| Crystal | Space group | System | Method | N(EF) [states/(eV atom)] |
|---|---|---|---|---|
| Al3Sc (scandium trialuminide) | Pm-3m | random substitution of aluminum by indium, 5.8 defects per 100 lattice sites, i.e. 8% of the Al sublattice | GGA-PBEsol | 0.34 |